Simulation summary

| Formula | System | Functional | Remark | Result |
|---|---|---|---|---|
| amorphous In-Ga-Zn-O (In:Ga:Zn = 3:1:1) | O atom (bonded to 3 In and 1 Ga; 2.58 Å from the defect) at an O vacancy (charge +2; the missing O was bonded to 4 In; nearest metals In at 2.4 Å, Ga at 2.4 Å, In at 2.6 Å, In at 2.7 Å and In at 2.7 Å) | LAK on r2SCAN geometries | such values missed their lab check; a learned potential made the glass; the structure isn't a minimum in HSE06 | C_Q(¹⁷O) 1.79 MHz |
| restructured hydroxylated hexagonal La$_{2}$O$_{3}$(0001) carrying OH, following ligand exchange of 5.0 OH nm⁻² for F | reaction OH(surface) + 1/2 F2(g) → F(surface) + 1/2 O2(g) + 1/2 H2(g), 1.20 nm² cell | HSE06//r2SCAN+rVV10 | not checked against measurements | cumulative average reaction energy up to this coverage, starting from zero -1.17 eV |